Calculated properties

With RPBE, we obtain for the (0001) surface of Pt8Ag14F [R-3m] a RPBE adsorption energy of OOH of 4.54 eV. Calculations on a (001) slab of Bi16 I6 Pt11 [P42<sub>1</sub>2] with RPBE (remark: relaxed again to a volume 10% larger than its try's) yield a RPBE adsorption energy of OOH of 3.91 eV.